Computed values

Q: What does PBEsol give for IrW3O8 in Immm (remark: doubtful: the cell and its end members may not have kept one structure)?
A: The energy of mixing from IrO2 and WO2 in the P42/mnm structure is 19.85 meV/atom.